Calculated properties

[TASK on r2SCAN+rVV10 geometries] short-circuited Pt(111)/wurtzite Al0.67Sc0.33N(0001)/Pt(111) capacitor, 8 cation planes thick, ordered alloy with zigzag chains of the rarer cation, fcc Pt strained to fit the film, abrupt single-domain model, with Ru in place of the metal of the electrode's first plane at its top interface, polarized away from the top interface (remark: not checked against measurements; an electrode reconstructed): shift of the top interface's electron barrier from the unmodified interface's = -0.34 eV
[TASK on r2SCAN+rVV10 geometries] short-circuited Mo(110)/wurtzite Al0.67Sc0.33N(0001)/Mo(110) capacitor, 8 cation planes thick, ordered alloy with zigzag chains of the rarer cation, bcc Mo strained to fit the film, abrupt single-domain model, with W in place of the metal of the electrode's first plane at its top interface, polarized toward the top interface (remark: not checked against measurements): shift of the top interface's electron barrier from the unmodified interface's = 0.09 eV
[LDA on r2SCAN+rVV10 geometries] a shorted capacitor of polar (Pca21) Hf0.5Zr0.5O2 (111) between Ru(0001) electrodes, 6 cation planes thick, ordered alloy, hcp Ru strained to fit the film, abrupt single-domain model, polarization counted from cubic fluorite, with W in place of the metal of the electrode's first plane at its top interface, polarized toward the top interface (remark: not checked against measurements; the film became distorted at an interface): shift of the top interface's electron barrier from the unmodified interface's = -0.67 eV